At the r2SCAN+rVV10//rev-vdW-DF2 level, Ru(0001) with adsorbed AlCl3 (remark: the same calculation in rev-vdW-DF2 missed its lab check on binding energies; some starts fell apart, so it may be short-lived) shows a harmonic free energy of adsorption at 10 Pa (200 °C) of -1.44 eV, a harmonic free energy of adsorption at 10 Pa (300 °C) of -1.19 eV and a harmonic free energy of adsorption at 10 Pa (400 °C) of -0.95 eV. At the rev-vdW-DF2 level, Mo(110) with adsorbed (CH3)3CNH2 (remark: this method missed its lab check on binding energies) shows a harmonic free energy of adsorption at 10 Pa (200 °C) of -0.06 eV, a harmonic free energy of adsorption at 10 Pa (300 °C) of 0.19 eV and a harmonic free energy of adsorption at 10 Pa (400 °C) of 0.45 eV.